Compound & System & Method & Remark & BDE at 0 K [eV] \\
\hline
reaction NbF$_{3}$Cl$_{2}$(g) → NbF$_{3}$Cl(g) + Cl(g) & - & B2GP-PLYP-D3(BJ)//ωB97X-D3(BJ) & not checked against measurements & 3.50 \\
the gas-phase dissociation OsOF3 → OsF3 + O & - & r2SCAN-D4//ωB97X-D3(BJ) & not checked against measurements & 5.78 \\
SiCl$_{2}$(NH$_{3}$)(g) dissociating to SiCl$_{2}$(g) and NH$_{3}$(g) & - & r2SCAN-D4//ωB97X-D3(BJ) & not checked against measurements & 0.91 \\
the gas-phase dissociation Bi(SiH3) → Bi + SiH3 & - & B2GP-PLYP-D3(BJ)//ωB97X-D3(BJ) & not checked against measurements & 2.01 \\
HfCl$_{3}$(NH$_{2}$)(g) dissociating to HfCl$_{3}$(g) and NH$_{2}$(g) & - & ωB97M-V//ωB97X-D3(BJ) & not checked against measurements & 4.66 \\
gas-phase dissociation Ni(CO)2(py) → Ni(CO)(py) + CO & py: pyridine & PBE0-D3(BJ)//ωB97X-D3(BJ) & not checked against measurements & 1.25 \\
gas-phase dissociation IrCp(CO)(OH2) → IrCp(CO) + H2O & - & ωB97M-V//ωB97X-D3(BJ) & not checked against measurements; a ground state's spin is unsure & 0.84 \\
the gas-phase dissociation AlH(NH2)2 → Al(NH2)2 + H & - & ωB97M-V//ωB97X-D3(BJ) & not checked against measurements & 3.82 \\
reaction MoCl$_{2}$Br$_{2}$(g) → MoClBr$_{2}$(g) + Cl(g) & - & ωB97M-V//ωB97X-D3(BJ) & not checked against measurements & 3.33 \\
separation of gas-phase Pd(CO) into neutral Pd and CO fragments & - & B2GP-PLYP-D3(BJ)//ωB97X-D3(BJ) & not checked against measurements & 1.98 \\
gas-phase dissociation AsEt2 → AsEt + C2H5 & - & r2SCAN-D4//ωB97X-D3(BJ) & not checked against measurements & 2.26 \\
gas-phase dissociation PH2(NEt2) → PH2 + NEt2 & - & ωB97M-V//ωB97X-D3(BJ) & not checked against measurements & 2.77 \\
Ru(CO)$_{2}$(NH$_{3}$)(g) dissociating to Ru(CO)(NH$_{3}$)(g) and CO(g) & - & ωB97M-V//ωB97X-D3(BJ) & not checked against measurements; unsure, as CCSD(T) disagrees & 1.72 \\
the gas-phase dissociation MeN=CH2 → CH2NCH2 + H & parent molecule: N-methylmethanimine & CCSD(T)//ωB97X-D3(BJ) & not checked against measurements & 3.76 \\
gas-phase dissociation CoCl2(NMe3) → CoCl2 + NMe3 & - & PBE0-D3(BJ)//ωB97X-D3(BJ) & not checked against measurements & 1.30 \\
gas-phase dissociation SiHMe(OEt) → SiMe(OEt) + H & - & r2SCAN-D4//ωB97X-D3(BJ) & not checked against measurements & 2.49 \\